Simulation summary

scalar-relativistic PBE0 gives a pair of neutral Nb and Ba atoms in vacuum (lowest electronic state found, unrestricted calculation) (remark: unlike r2SCAN's) a net number of unpaired spins (0.4 Å apart) of 3.
scalar-relativistic r2SCAN predicts that a pair of neutral Sb and Cs atoms in vacuum (lowest electronic state found, unrestricted calculation) has a net number of unpaired spins (0.35 Å apart) of 0.00, a net number of unpaired spins (0.45 Å apart) of 0.00, a net number of unpaired spins (0.5 Å apart) of 0.00, a net number of unpaired spins (0.7 Å apart) of 2, a net number of unpaired spins (0.8 Å apart) of 4 and a net number of unpaired spins (1 Å apart) of 0.00.
scalar-relativistic LDA predicts that an isolated pair of neutral O and Si atoms (lowest electronic state found, spin-unrestricted) (remark: unlike r2SCAN's) has a net number of unpaired spins (0.1 Å apart) of 2.
scalar-relativistic MP2 gives an isolated pair of neutral Mg and Ir atoms (lowest electronic state found, spin-unrestricted) (remark: unlike r2SCAN's) a net number of unpaired spins (2 Å apart) of 3.
scalar-relativistic PBE0 gives a pair of neutral Y and Ba atoms in vacuum (lowest electronic state found, unrestricted calculation) (remark: unlike r2SCAN's) a net number of unpaired spins (0.7 Å apart) of 1, a net number of unpaired spins (1.5 Å apart) of 3 and a net number of unpaired spins (2.2 Å apart) of 1.
scalar-relativistic r2SCAN gives a pair of neutral Ca and Rb atoms in vacuum (lowest electronic state found, unrestricted calculation) a net number of unpaired spins (0.6 Å apart) of 1, a net number of unpaired spins (0.7 Å apart) of 1, a net number of unpaired spins (0.8 Å apart) of 1, a net number of unpaired spins (0.9 Å apart) of 1, a net number of unpaired spins (1 Å apart) of 5 and a net number of unpaired spins (1.1 Å apart) of 3.
scalar-relativistic Hartree-Fock predicts that a pair of neutral Cd and La atoms in vacuum (lowest electronic state found, unrestricted calculation) (remark: unlike r2SCAN's) has a net number of unpaired spins (0.6 Å apart) of 3, a net number of unpaired spins (0.7 Å apart) of 3, a net number of unpaired spins (1 Å apart) of 3, a net number of unpaired spins (1.3 Å apart) of 3 and a net number of unpaired spins (1.4 Å apart) of 3.
scalar-relativistic LDA gives a pair of neutral Cs and W atoms in vacuum (lowest electronic state found, unrestricted calculation) (remark: unlike r2SCAN's) a net number of unpaired spins (1.3 Å apart) of 1 and a net number of unpaired spins (2 Å apart) of 3.
scalar-relativistic r2SCAN predicts that a pair of neutral N and Ag atoms in vacuum (lowest electronic state found, unrestricted calculation) has a net number of unpaired spins (1.6 Å apart) of 2, a net number of unpaired spins (1.8 Å apart) of 2 and a net number of unpaired spins (2 Å apart) of 2.
scalar-relativistic r2SCAN predicts that a pair of neutral As and Y atoms in vacuum (lowest electronic state found, unrestricted calculation) has a net number of unpaired spins (0.7 Å apart) of 2, a net number of unpaired spins (0.8 Å apart) of 2, a net number of unpaired spins (0.9 Å apart) of 2, a net number of unpaired spins (1 Å apart) of 2, a net number of unpaired spins (1.1 Å apart) of 2 and a net number of unpaired spins (1.2 Å apart) of 2.
scalar-relativistic CCSD(T) gives a pair of neutral Hf and Au atoms in vacuum (lowest electronic state found, unrestricted calculation) (remark: less sure, as one determinant describes the pair poorly; unlike r2SCAN's) a net number of unpaired spins (1.5 Å apart) of 1.
scalar-relativistic r2SCAN gives a pair of neutral Si and W atoms in vacuum (lowest electronic state found, unrestricted calculation) a net number of unpaired spins (1.3 Å apart) of 4, a net number of unpaired spins (1.4 Å apart) of 4, a net number of unpaired spins (1.5 Å apart) of 4, a net number of unpaired spins (1.6 Å apart) of 4, a net number of unpaired spins (1.8 Å apart) of 4 and a net number of unpaired spins (2 Å apart) of 2.
scalar-relativistic ωB97M-V gives a pair of neutral C and Pd atoms in vacuum (lowest electronic state found, unrestricted calculation) (remark: unlike r2SCAN's) a net number of unpaired spins (0.6 Å apart) of 0.00.
scalar-relativistic MP2 gives an isolated pair of neutral Rh and Tl atoms (lowest electronic state found, spin-unrestricted) (remark: unlike r2SCAN's) a net number of unpaired spins (1 Å apart) of 0.00, a net number of unpaired spins (1.1 Å apart) of 4 and a net number of unpaired spins (1.2 Å apart) of 0.00.
scalar-relativistic MP2 gives a pair of neutral As and Kr atoms in vacuum (lowest electronic state found, unrestricted calculation) (remark: unlike r2SCAN's) a net number of unpaired spins (2.4 Å apart) of 3.
scalar-relativistic r2SCAN predicts that an isolated pair of neutral S and Ar atoms (lowest electronic state found, spin-unrestricted) has a net number of unpaired spins (1 Å apart) of 0.00, a net number of unpaired spins (1.1 Å apart) of 0.00, a net number of unpaired spins (1.2 Å apart) of 0.00, a net number of unpaired spins (1.3 Å apart) of 0.00, a net number of unpaired spins (1.4 Å apart) of 0.00 and a net number of unpaired spins (1.5 Å apart) of 0.00.
scalar-relativistic r2SCAN predicts that an isolated pair of neutral Sr and Lu atoms (lowest electronic state found, spin-unrestricted) has a net number of unpaired spins (1.4 Å apart) of 3, a net number of unpaired spins (1.5 Å apart) of 3, a net number of unpaired spins (1.6 Å apart) of 3, a net number of unpaired spins (1.8 Å apart) of 3, a net number of unpaired spins (2 Å apart) of 3 and a net number of unpaired spins (2.2 Å apart) of 3.
scalar-relativistic r2SCAN gives a pair of neutral Mg and Cs atoms in vacuum (lowest electronic state found, unrestricted calculation) a net number of unpaired spins (0.2 Å apart) of 1, a net number of unpaired spins (0.25 Å apart) of 1, a net number of unpaired spins (0.3 Å apart) of 1, a net number of unpaired spins (0.35 Å apart) of 1, a net number of unpaired spins (0.4 Å apart) of 1 and a net number of unpaired spins (0.45 Å apart) of 3.
scalar-relativistic ωB97M-V gives a pair of neutral Al and Zn atoms in vacuum (lowest electronic state found, unrestricted calculation) (remark: unlike r2SCAN's) a net number of unpaired spins (1.5 Å apart) of 1.
scalar-relativistic LDA predicts that a pair of neutral Cl and Se atoms in vacuum (lowest electronic state found, unrestricted calculation) (remark: unlike r2SCAN's) has a net number of unpaired spins (0.35 Å apart) of 1 and a net number of unpaired spins (0.8 Å apart) of 1.
scalar-relativistic r2SCAN gives an isolated pair of neutral V and Tl atoms (lowest electronic state found, spin-unrestricted) a net number of unpaired spins (0.7 Å apart) of 2, a net number of unpaired spins (0.8 Å apart) of 2, a net number of unpaired spins (0.9 Å apart) of 2, a net number of unpaired spins (1 Å apart) of 2, a net number of unpaired spins (1.1 Å apart) of 4 and a net number of unpaired spins (1.2 Å apart) of 4.
scalar-relativistic r2SCAN predicts that a pair of neutral Si and Kr atoms in vacuum (lowest electronic state found, unrestricted calculation) has a net number of unpaired spins (0.5 Å apart) of 4, a net number of unpaired spins (0.6 Å apart) of 4, a net number of unpaired spins (0.8 Å apart) of 2, a net number of unpaired spins (0.9 Å apart) of 2, a net number of unpaired spins (1 Å apart) of 2 and a net number of unpaired spins (1.1 Å apart) of 2.
scalar-relativistic LDA predicts that a pair of neutral Fe and Sb atoms in vacuum (lowest electronic state found, unrestricted calculation) (remark: unlike r2SCAN's) has a net number of unpaired spins (0.6 Å apart) of 1, a net number of unpaired spins (1 Å apart) of 1, a net number of unpaired spins (1.3 Å apart) of 1, a net number of unpaired spins (1.4 Å apart) of 1, a net number of unpaired spins (1.8 Å apart) of 1 and a net number of unpaired spins (2 Å apart) of 3.
scalar-relativistic CCSD(T) predicts that a pair of neutral Co and Te atoms in vacuum (lowest electronic state found, unrestricted calculation) (remark: unlike r2SCAN's) has a net number of unpaired spins (1.2 Å apart) of 1 and a net number of unpaired spins (1.4 Å apart) of 1.